Calculated properties

Q: What does r²SCAN+U give for bismuth iron garnet [No. 230]?
A: The ρ$_{calc}$ is 7.23 g/cc and the decomposition energy ΔE$_d$ (compound minus competing phases) is 13 meV per atom.

Q: What does r²SCAN+U+rVV10 give for potassium tetrafluoromanganate(III) [No. 12]?
A: The ρ$_{calc}$ is 3.21 g/cc.